Mg2NbN3 (C2/c) by perturbation theory (r²SCAN) → high-frequency dielectric constant used as input to AMSET 6.0
CuBe2GaTe4 (I-42m) by perturbation theory (r²SCAN) → high-frequency dielectric constant used as input to AMSET 8.7